DFT results

thorium silicide (Th$_{3}$Si$_{4}$) in Immm, No. 71, (112) face | DFT (r2SCAN) | WF 3.50 eV
Tm-Ni-Ga compound TmNiGa in Pnma, No. 62, (210) face, without spin polarization | DFT (r2SCAN) | surface formation energy 1.46 J/m^2